surface reaction AlFI₃_ads → AlI₃_ads + F_ads on RhAl(110), Al/Rh termination by RPBE//rev-vdW-DF2 (remark: an adsorbate has partly split; only an estimate, as no saddle converged; further bonds break past the saddle) -> activation barrier from the adsorbed reactant 1.31 eV
the reaction cyclo[CH2CH2CH2CHCH]* → cyclo[CH2CH2CHCHCH]* + H* on Mo(321) by r2SCAN+rVV10//rev-vdW-DF2 (remark: the same calculation in rev-vdW-DF2 missed its lab check) -> activation barrier from the adsorbed reactant 0.21 eV, energy of the transition state relative to the gas-phase reactant -1.98 eV
fragmentation of the cyclic adsorbate CH(SiH₃)CHCHCHCH into Cp and SiH₃ adspecies on the nickel-terminated (100) facet of delta-Ni₂Si in the b < a < c setting by rev-vdW-DF2 (remark: this method missed its lab check; it probably has a faster way to split) -> activation barrier from the adsorbed reactant 1.24 eV, energy of the transition state relative to the gas-phase reactant -1.84 eV
elementary step CH₃CHC(O)CHCHCHC* + * → CH₂CHC(O)CHCHCHC* + H* on Rh(111) by optB88-vdW//rev-vdW-DF2 (remark: the same calculation in rev-vdW-DF2 missed its lab check) -> activation barrier from the adsorbed reactant 0.75 eV
reaction Pt(cyclo[C(CH2)CHCHCHCH])* → Pt* + cyclo[C(CH2)CHCHCHCH]* on Si-terminated PtSi(011) (axes b < a < c) by r2SCAN+rVV10//rev-vdW-DF2 (remark: the same calculation in rev-vdW-DF2 missed its lab check; the saddle has no imaginary mode on a rigid slab) -> activation barrier from the adsorbed reactant 0.62 eV
NH₂N* → NHN* + H* on the N-terminated ε-TaN(101̄1) surface by rev-vdW-DF2 (remark: this method missed its lab check) -> activation barrier from the adsorbed reactant 0.91 eV
elementary step CH₃NC(CH₃)NCHO* + * → CH₃NC(CH₃)NCO* + H* on Cu(111) by optB88-vdW//rev-vdW-DF2 (remark: the same calculation in rev-vdW-DF2 missed its lab check) -> activation barrier from the adsorbed reactant 1.35 eV
fragmentation of surface-bound Mo(NH)(CO)₂ into surface-bound Mo(NH)(CO) and CO on the (001) face of beta-Mo₂N terminated by molybdenum and nitrogen by RPBE//rev-vdW-DF2 -> activation barrier from the adsorbed reactant 0.78 eV
the reaction OH* → H* + O* on Si-terminated tetragonal MoSi2(112) precovered with 14.5 O per nm², 1.24 nm² cell by r2SCAN+rVV10//rev-vdW-DF2 (remark: the same calculation in rev-vdW-DF2 missed its lab check on clean surfaces' barriers; the surface itself rearranges; the layer rearranges into a lower form than its reference; the layer has a lower arrangement that the search missed; counts from the reactant's rearranged layer; the top may be too high, as its layer is in a higher form than the reactant's; may include a further rebuilding of the surface) -> activation barrier from the adsorbed reactant 1.11 eV
*CH₂CH → *C₂H₂ + *H on NbSi₂(101̄2) (Si-terminated) by RPBE//rev-vdW-DF2 (remark: the barrier may be far too high, as the path may not begin at the reactant's lowest pose) -> activation barrier from the adsorbed reactant 0.78 eV
the reaction CH3CO* → CH3* + CO* on Ni(111) by optB88-vdW//rev-vdW-DF2 (remark: the same calculation in rev-vdW-DF2 missed its lab check) -> activation barrier from the adsorbed reactant 1.01 eV
loss of one H atom from adsorbed WO(OH)Cl₂ to the surface, forming WO₂Cl₂* and H*, on Si-terminated WSi₂(112) in the tetragonal phase by rev-vdW-DF2 (remark: this method missed its lab check; the surface itself rearranges) -> activation barrier from the adsorbed reactant 0.75 eV
elementary step CH₃CH(CH₃)CHC(CH₃)CH₃* + * → CH₃C(CH₃)CHC(CH₃)CH₃* + H* on Ru(101̄1) by rev-vdW-DF2 (remark: this method missed its lab check) -> activation barrier from the adsorbed reactant 0.19 eV, energy of the transition state relative to the gas-phase reactant -1.31 eV
the reaction CH2CH2CH2C* → CHCH2CH2C* + H* on Ir(211) by optB88-vdW//rev-vdW-DF2 (remark: the same calculation in rev-vdW-DF2 missed its lab check) -> activation barrier from the adsorbed reactant 0.28 eV
reaction H2* → 2 H* on Si-terminated TiSi(210) (axes b < c < a) by rev-vdW-DF2 (remark: this method missed its lab check) -> activation barrier from the adsorbed reactant 0.64 eV, energy of the transition state relative to the gas-phase reactant 0.25 eV
*CH₂N → *CH₂ + *N on NiSi₂(111) (Si-terminated) by optB88-vdW//rev-vdW-DF2 (remark: the same calculation in rev-vdW-DF2 missed its lab check) -> activation barrier from the adsorbed reactant 1.59 eV
the reaction star-C4* → CCC* + C* on Al-terminated θ-CuAl2(001), star-C4: three bare carbon atoms around a fourth by rev-vdW-DF2 (remark: this method missed its lab check; the surface itself rearranges) -> activation barrier from the adsorbed reactant 0.63 eV
elementary step CHNH* → CH* + NH* on CoSi(100) with mixed Co/Si termination by optB88-vdW//rev-vdW-DF2 (remark: the same calculation in rev-vdW-DF2 missed its lab check) -> activation barrier from the adsorbed reactant 1.35 eV
*SiBrCl → *SiBr + *Cl on Mo₃Si(110) (Si-terminated) by RPBE//rev-vdW-DF2 -> activation barrier from the adsorbed reactant 0.48 eV
B–O bond scission of BO* to B* + O* over the Al termination of Al₃Ta(110) by RPBE//rev-vdW-DF2 -> activation barrier from the adsorbed reactant 1.57 eV
formation of Al(Cp)* and CH₃CH(CH₂)CH₃* from Al(CH₃CH(CH₂)CH₃)(Cp)* over the mixed Al/Sc-terminated (111) facet of Al₃Sc by r2SCAN+rVV10//rev-vdW-DF2 (remark: the same calculation in rev-vdW-DF2 missed its lab check) -> activation barrier from the adsorbed reactant 0.65 eV
surface reaction AlClI₂_ads → AlI₂_ads + Cl_ads on CoAl(110), Al/Co termination by r2SCAN+rVV10//rev-vdW-DF2 (remark: the same calculation in rev-vdW-DF2 missed its lab check; an adsorbate has partly split; the slab's lower magnetic state isn't used) -> activation barrier from the adsorbed reactant 1.13 eV
H₂* → 2 H* on Si-terminated IrSi(011) (b < a < c setting) by RPBE//rev-vdW-DF2 (remark: the saddle is mainly another motion than the bond's breaking) -> activation barrier from the adsorbed reactant 0.53 eV, energy of the transition state relative to the gas-phase reactant 0.55 eV
acetylacetonate dissociation into CH₃CCHC(CH₃)O and O on the Al/Ni-terminated (110) surface of NiAl, acac: acetylacetonate by RPBE//rev-vdW-DF2 -> activation barrier from the adsorbed reactant 1.25 eV
*H₂O → *OH + *H on TaSi₂(101̄2) (Si-terminated) by RPBE//rev-vdW-DF2 (remark: the surface itself rearranges) -> activation barrier from the adsorbed reactant 0.66 eV, energy of the transition state relative to the gas-phase reactant 0.60 eV
dissociation of adsorbed CH₃Cl into adsorbed CH₃ and adsorbed Cl on the Ru/Si-terminated (110) surface of CsCl-type RuSi by r2SCAN+rVV10//rev-vdW-DF2 (remark: the same calculation in rev-vdW-DF2 missed its lab check) -> activation barrier from the adsorbed reactant 1.21 eV, energy of the transition state relative to the gas-phase reactant 0.63 eV
elementary step Al(N(CH₃)₂)3Cl* → Al(N(CH₃)₂)2Cl* + N(CH₃)₂* over the Al-terminated (100) surface of RuAl by RPBE//rev-vdW-DF2 -> activation barrier from the adsorbed reactant 0.61 eV
elementary step (CH₃)₃CNH* → CH₃C(CH₃)NH* + CH₃* on TiN(100) with mixed N/Ti termination by rev-vdW-DF2 (remark: this method missed its lab check) -> activation barrier from the adsorbed reactant 1.54 eV
reaction cyclo[CH(SiI)CHCHCHCH]* → (Cp)* + SiI* on Sc/Si-terminated ScSi(010) (axes c < a < b) by rev-vdW-DF2 (remark: this method missed its lab check; the path may rise further; a lower path, on which other bonds change too, may exist; the barrier may be far too high, as the path may not begin at the reactant's lowest pose; only an estimate, as no saddle converged) -> activation barrier from the adsorbed reactant 0.79 eV
C5H5* → cyclo[CCHCHCHCH]* + H* on Hf/N-terminated HfN(100) by r2SCAN+rVV10//rev-vdW-DF2 (remark: the same calculation in rev-vdW-DF2 missed its lab check; the program warned about an electronic state) -> activation barrier from the adsorbed reactant 1.48 eV
bond scission of adsorbed CCHCHCHCHC that gives CHCHCHC* and CHC* on Si-terminated C54-type TiSi₂(111) by RPBE//rev-vdW-DF2 (remark: the barrier may be far too high, as the path may not begin at the reactant's lowest pose) -> activation barrier from the adsorbed reactant 1.14 eV